Simulation summary

At the r²SCAN+rVV10 level, a surface Ti atom (bonded to 5 N, and to O of the adsorbate; 0.1 Å below the adsorbate-free surface's top heavy atom) beside intact adsorbed HCOOH on bare TiN(100) (coverage 0.86 per nm²) (remark: at best metastable, as a reacted form is lower) shows a shortest bond length Ti-N of 2.08 Å, a longest bond length Ti-N of 2.18 Å and a bond length Ti-O (to the adsorbate) of 2.18 Å.